Calculated properties

PBE predicts that cubic CdAgZn<sub>2</sub> (Fm-3m, #225) (remark: doubtful: it includes the strain energy of another functional's geometry) has an energy of mixing from AgZn and CdZn in the Pm-3m structure of 3.191 meV/atom.
vdW-DF2 predicts that cubic Cd<sub>3</sub>AgZn<sub>4</sub> (Im-3m, #229) (remark: doubtful: it includes the strain energy of another functional's geometry) has an energy of mixing from AgZn and CdZn in the Pm-3m structure of 12.32 meV/atom.